First-principles data

Within PBEsol, Nb₃PdS₆ [R3̄, No. 148] is found to have a single-crystal elastic constant C33 of 114.1 GPa, a single-crystal elastic constant C44 of 27.47 GPa, a ν_VRH of 0.302, a longitudinal wave velocity of the polycrystalline aggregate of 4.971 km s⁻¹, an aggregate shear-wave velocity V_S of 2.645 km s⁻¹ and a Debye temperature derived from elastic moduli of 338.1 K.

Pd₂SnSe₃ [P3̄m1, No. 164] was studied in PBEsol, where its single-crystal elastic constant C33 equals 83.24 GPa, its single-crystal elastic constant C44 equals 38.43 GPa, its ν_VRH equals 0.339, its longitudinal wave velocity of the polycrystalline aggregate equals 3.584 km s⁻¹, its aggregate shear-wave velocity V_S equals 1.769 km s⁻¹ and its Debye temperature derived from elastic moduli equals 216.5 K.

Within PBEsol, MgAg₃In₃ [R3̄, No. 148] is found to have a single-crystal elastic constant C33 of 183.2 GPa, a single-crystal elastic constant C44 of 32.73 GPa, a ν_VRH of 0.299, a longitudinal wave velocity of the polycrystalline aggregate of 3.734 km s⁻¹, an aggregate shear-wave velocity V_S of 1.998 km s⁻¹ and a Debye temperature derived from elastic moduli of 238.4 K.

ScGeTe [P4/nmm] was studied in PBEsol, where its single-crystal elastic constant C33 equals 114.0 GPa, its single-crystal elastic constant C44 equals 38.46 GPa, its ν_VRH equals 0.241, its longitudinal wave velocity of the polycrystalline aggregate equals 4.611 km s⁻¹, its aggregate shear-wave velocity V_S equals 2.692 km s⁻¹ and its Debye temperature derived from elastic moduli equals 320.9 K.

Mg₅Zr₄ [I4/mmm, No. 139] was studied in HSE06, where its single-crystal elastic constant C33 equals 82.35 GPa, its single-crystal elastic constant C44 equals 63.35 GPa, its ν_VRH equals 0.249, its longitudinal wave velocity of the polycrystalline aggregate equals 5.287 km s⁻¹, its aggregate shear-wave velocity V_S equals 3.057 km s⁻¹ and its Debye temperature derived from elastic moduli equals 356.5 K.

Within r2SCAN, TiZrO [P3m1, No. 156] is found to have a single-crystal elastic constant C33 of 318.2 GPa, a single-crystal elastic constant C44 of 104.1 GPa, a ν_VRH of 0.258, a longitudinal wave velocity of the polycrystalline aggregate of 7.213 km s⁻¹, an aggregate shear-wave velocity V_S of 4.118 km s⁻¹ and a Debye temperature derived from elastic moduli of 563.4 K.

Within PBEsol, Cd₃InGaO₆ [R3m, No. 160] is found to have a single-crystal elastic constant C33 of 222.1 GPa, a single-crystal elastic constant C44 of 19.18 GPa and a ν_VRH of 0.408.

Within PBEsol, TiNbGe [P4/nmm, No. 129] is found to have a single-crystal elastic constant C33 of 332.1 GPa, a single-crystal elastic constant C44 of 76.74 GPa, a ν_VRH of 0.306, a longitudinal wave velocity of the polycrystalline aggregate of 6.051 km s⁻¹, an aggregate shear-wave velocity V_S of 3.200 km s⁻¹ and a Debye temperature derived from elastic moduli of 422.9 K.

Within PBEsol, Hf2PdGe2 [P4/mbm] is found to have a single-crystal elastic constant C33 of 227.7 GPa, a single-crystal elastic constant C44 of 110.0 GPa, a ν_VRH of 0.283, a longitudinal wave velocity of the polycrystalline aggregate of 4.730 km s⁻¹, an aggregate shear-wave velocity V_S of 2.601 km s⁻¹ and a Debye temperature derived from elastic moduli of 335.2 K.

Within PBEsol, Ru₄CuAl₅ [P4/mmm, No. 123] is found to have a single-crystal elastic constant C33 of 320.9 GPa, a single-crystal elastic constant C44 of 117.7 GPa, a ν_VRH of 0.273, a longitudinal wave velocity of the polycrystalline aggregate of 6.635 km s⁻¹, an aggregate shear-wave velocity V_S of 3.708 km s⁻¹ and a Debye temperature derived from elastic moduli of 520.8 K.

Within PBEsol, Ti₄CuBi₂ [I4/mcm, No. 140] is found to have a single-crystal elastic constant C33 of 167.7 GPa, a single-crystal elastic constant C44 of 38.91 GPa, a ν_VRH of 0.308, a longitudinal wave velocity of the polycrystalline aggregate of 4.170 km s⁻¹, an aggregate shear-wave velocity V_S of 2.195 km s⁻¹ and a Debye temperature derived from elastic moduli of 274.3 K.

CsSrBiBr6 [P312] was studied in PBEsol, where its single-crystal elastic constant C33 equals 7.56 GPa, its single-crystal elastic constant C44 equals 4.42 GPa, its ν_VRH equals 0.347, its longitudinal wave velocity of the polycrystalline aggregate equals 1.863 km s⁻¹, its aggregate shear-wave velocity V_S equals 0.901 km s⁻¹ and its Debye temperature derived from elastic moduli equals 85.58 K.

Ba4AgZn [P4/mmm] was studied in PBEsol, where its single-crystal elastic constant C33 equals 24.62 GPa, its single-crystal elastic constant C44 equals 9.56 GPa and its ν_VRH equals 0.235.

ordered TiTa₀.₅Nb₀.₅Al₆ [P4/mmm, No. 123] was studied in PBEsol, where its single-crystal elastic constant C33 equals 258.7 GPa, its single-crystal elastic constant C44 equals 107.3 GPa and its ν_VRH equals 0.173.

Ba5Ga [P4/mmm] was studied in rVV10, where its single-crystal elastic constant C33 equals 15.63 GPa, its single-crystal elastic constant C44 equals 8.72 GPa, its ν_VRH equals 0.252, its longitudinal wave velocity of the polycrystalline aggregate equals 2.259 km s⁻¹, its aggregate shear-wave velocity V_S equals 1.300 km s⁻¹ and its Debye temperature derived from elastic moduli equals 116.1 K.

Within PBEsol, Sc₂HfIn₃ [P4/mmm, No. 123] is found to have a single-crystal elastic constant C33 of 123.6 GPa, a single-crystal elastic constant C44 of 69.12 GPa, a ν_VRH of 0.264, a longitudinal wave velocity of the polycrystalline aggregate of 4.295 km s⁻¹, an aggregate shear-wave velocity V_S of 2.432 km s⁻¹ and a Debye temperature derived from elastic moduli of 290.7 K.

VPt₁₂Pd₃ [P4/mmm, No. 123] was studied in PBEsol, where its single-crystal elastic constant C33 equals 361.6 GPa, its single-crystal elastic constant C44 equals 101.6 GPa and its ν_VRH equals 0.357.

Within PBEsol, Y₄PdZn₂Al [R3̄m, No. 166] is found to have a single-crystal elastic constant C33 of 142.4 GPa, a single-crystal elastic constant C44 of 33.11 GPa, a ν_VRH of 0.299, a longitudinal wave velocity of the polycrystalline aggregate of 4.514 km s⁻¹, an aggregate shear-wave velocity V_S of 2.419 km s⁻¹ and a Debye temperature derived from elastic moduli of 288.1 K.

Within PBEsol, ordered WGe₀.₂Si₁.₈ [I4mm, No. 107] is found to have a single-crystal elastic constant C33 of 538.0 GPa, a single-crystal elastic constant C44 of 206.0 GPa and a ν_VRH of 0.167.

PtNi₂Cu₃Al₆ [I4mm, No. 107] was studied in PBEsol, where its single-crystal elastic constant C33 equals 190.1 GPa, its single-crystal elastic constant C44 equals 105.5 GPa and its ν_VRH equals 0.327.

Within PBEsol, Ta₅Nb₂Ni₆ [R3̄m, No. 166] is found to have a single-crystal elastic constant C33 of 397.0 GPa, a single-crystal elastic constant C44 of 85.45 GPa, a ν_VRH of 0.305, a longitudinal wave velocity of the polycrystalline aggregate of 5.303 km s⁻¹, an aggregate shear-wave velocity V_S of 2.810 km s⁻¹ and a Debye temperature derived from elastic moduli of 387.5 K.

YRh₄Ga₂Al [R3̄m, No. 166] was studied in PBEsol, where its single-crystal elastic constant C33 equals 189.4 GPa, its single-crystal elastic constant C44 equals 68.38 GPa, its ν_VRH equals 0.332, its longitudinal wave velocity of the polycrystalline aggregate equals 5.187 km s⁻¹, its aggregate shear-wave velocity V_S equals 2.600 km s⁻¹ and its Debye temperature derived from elastic moduli equals 354.0 K.

SrHfPt [P4/nmm, No. 129] was studied in PBEsol, where its single-crystal elastic constant C33 equals 68.88 GPa, its single-crystal elastic constant C44 equals 20.70 GPa, its ν_VRH equals 0.311, its longitudinal wave velocity of the polycrystalline aggregate equals 3.147 km s⁻¹, its aggregate shear-wave velocity V_S equals 1.647 km s⁻¹ and its Debye temperature derived from elastic moduli equals 184.3 K.

Ba₄LaO₅ [I4, No. 79] was studied in PBEsol, where its single-crystal elastic constant C33 equals 118.6 GPa, its single-crystal elastic constant C44 equals 36.26 GPa, its ν_VRH equals 0.285, its longitudinal wave velocity of the polycrystalline aggregate equals 4.457 km s⁻¹, its aggregate shear-wave velocity V_S equals 2.442 km s⁻¹ and its Debye temperature derived from elastic moduli equals 300.3 K.

La₅AgZn₄ [P4/mmm, No. 123] was studied in PBEsol, where its single-crystal elastic constant C33 equals 69.03 GPa, its single-crystal elastic constant C44 equals 36.42 GPa, its ν_VRH equals 0.302, its longitudinal wave velocity of the polycrystalline aggregate equals 3.516 km s⁻¹, its aggregate shear-wave velocity V_S equals 1.871 km s⁻¹ and its Debye temperature derived from elastic moduli equals 211.8 K.

Within PBEsol, Nb3CN2 [P-62m] is found to have a single-crystal elastic constant C33 of 813.4 GPa, a single-crystal elastic constant C44 of 182.1 GPa, a ν_VRH of 0.244, a longitudinal wave velocity of the polycrystalline aggregate of 8.470 km s⁻¹, an aggregate shear-wave velocity V_S of 4.928 km s⁻¹ and a Debye temperature derived from elastic moduli of 736.0 K.

CaPt₃Al₂ [P6/mmm, No. 191] was studied in PBEsol, where its single-crystal elastic constant C33 equals 302.6 GPa, its single-crystal elastic constant C44 equals 66.29 GPa and its ν_VRH equals 0.270.

Within r2SCAN, TiRh3In2 [P4/mmm] is found to have a single-crystal elastic constant C33 of 209.9 GPa, a single-crystal elastic constant C44 of 80.91 GPa, a ν_VRH of 0.338, a longitudinal wave velocity of the polycrystalline aggregate of 5.088 km s⁻¹, an aggregate shear-wave velocity V_S of 2.517 km s⁻¹ and a Debye temperature derived from elastic moduli of 334.1 K.

Within PBEsol, BaCdOS [P6₃mc, No. 186] is found to have a single-crystal elastic constant C33 of 64.53 GPa, a single-crystal elastic constant C44 of 24.44 GPa, a ν_VRH of 0.328, a longitudinal wave velocity of the polycrystalline aggregate of 4.010 km s⁻¹, an aggregate shear-wave velocity V_S of 2.030 km s⁻¹ and a Debye temperature derived from elastic moduli of 237.9 K.

Within PBEsol, HfZr₂Ru₃ [P3̄m1, No. 164] is found to have a single-crystal elastic constant C33 of 299.1 GPa, a single-crystal elastic constant C44 of 105.2 GPa, a ν_VRH of 0.308, a longitudinal wave velocity of the polycrystalline aggregate of 5.418 km s⁻¹, an aggregate shear-wave velocity V_S of 2.856 km s⁻¹ and a Debye temperature derived from elastic moduli of 371.5 K.

Within HSE06, ordered Zr₀.₅Ti₁.₅Mn [P4/mmm, No. 123] is found to have a single-crystal elastic constant C33 of 207.9 GPa, a single-crystal elastic constant C44 of 50.66 GPa, a ν_VRH of 0.299, a longitudinal wave velocity of the polycrystalline aggregate of 6.112 km s⁻¹, an aggregate shear-wave velocity V_S of 3.274 km s⁻¹ and a Debye temperature derived from elastic moduli of 436.9 K.

Within PBEsol, Ru₆RhAl₇ [P4/mmm, No. 123] is found to have a single-crystal elastic constant C33 of 347.6 GPa, a single-crystal elastic constant C44 of 131.2 GPa and a ν_VRH of 0.275.